DFT results

| Crystal | Symmetry | Method | Wavenumber of the most intense infrared band [cm^-1] | Absolute infrared intensity of the most intense band [km/mol] | sum of infrared (IR) band intensities [km/mol] | Maximum polar LO phonon wavenumber [cm^-1] |
|---|---|---|---|---|---|---|
| Ga$_3$SiCN$_3$ | Pm | r²SCAN | 551 | 1423 | 8370 | 894 |
| ZnInAlSe4 | I-4 | r2SCAN+rVV10 and r2SCAN | 343 | 648 | 1640 | 385 |
| IrPTe | P2$_1$3 | r²SCAN | 343 | 418 | 1040 | 390 |
| Co$_2$(TeO$_3$)F$_2$ | Pnma | r2SCAN+U and HSE06 | 673 | 694 | 3444 | 775 |
| EuTmCuS$_3$ | Cmcm | PBEsol+U | 196 | 654 | 1929 | 298 |
| potassium hypophosphite | C2/c | r²SCAN | 1185 | 599 | 1856 | 2376 |
| Ba4ZrSe6 | R-3c | r2SCAN+rVV10 and r2SCAN | 100 | 993 | 3386 | 224 |
| KNa$_2$FeO$_3$ | Pnma | r2SCAN+U and HSE06 | 612 | 654 | 2942 | 733 |
| magnesium selenate | Pnma | r²SCAN | 815 | 468 | 2888 | 990 |
| Mg$_2$MnN$_3$ | Cmc2$_1$ | r2SCAN and HSE06 | 726 | 1929 | 7092 | 895 |
| ZnBeS$_2$ | Cm | r²SCAN | 476 | 422 | 1805 | 607 |
| thorium selenite | P2$_1$/c | r²SCAN | 614 | 1281 | 7370 | 877 |
| CuAl$_2$AsSe$_2$ | I-4m2 | r²SCAN | 349 | 711 | 1632 | 408 |
| NaCrW2O8 | P2/c | r2SCAN+U and HSE06 | 590 | 2164 | 10875 | 998 |
| tin(IV) selenite | P2$_1$/c | r²SCAN | 716 | 1599 | 6026 | 895 |
| Cu$_2$MnSiSe$_4$ | Pmn2$_1$ | r2SCAN and HSE06 | 385 | 346 | 1422 | 425 |
| TiSnO$_4$ | I-4m2 | r²SCAN | 262 | 2374 | 8783 | 824 |
| Hf2Ni2InBi | I-42d | r²SCAN | 216 | 958 | 1603 | 240 |
| perovskite potassium cobalt fluoride | Pm-3m | r2SCAN+U and HSE06 | 443 | 573 | 1050 | 527 |
| nickel selenate | Cmcm | r2SCAN+U and HSE06 | 746 | 815 | 2839 | 955 |
| Cu$_3$NbTe$_2$Se$_2$ | Cmm2 | r2SCAN+rVV10 and r2SCAN | 309 | 64.8 | 187 | 312 |
| La(CN$_2$)F | Cmcm | r²SCAN | 2085 | 3500 | 5639 | 2214 |
| Ba$_3$Rh(BO$_3$)$_3$ | R-3 | r²SCAN | 1147 | 5225 | 13375 | 1296 |
| Ba2OI2 | Ibam | r2SCAN+rVV10 and r2SCAN | 282 | 746 | 1817 | 383 |